Computed values

Formula & Symmetry & Case & Method & Remark & Result \\
\hline
TaSiAs & P4/nmm & (001) surface & r2SCAN meta-GGA & - & γ$_{surf}$ 0.93 J/m² \\
VO2(OH) & P-1 & (100) surface & r2SCAN+U+rVV10 & - & E$_{vac}$ − E$_{VBM}$ 7.61 eV \\
Ru$_5$Si$_4$ & #62 & - & r2SCAN meta-GGA & - & formation enthalpy -0.58 eV/atom \\
(213)-oriented AlIr$_2$SbTa$_2$ surface & #122 & - & DFT (PBEsol) & may be polar & γ$_{surf}$ 2.37 J/m² \\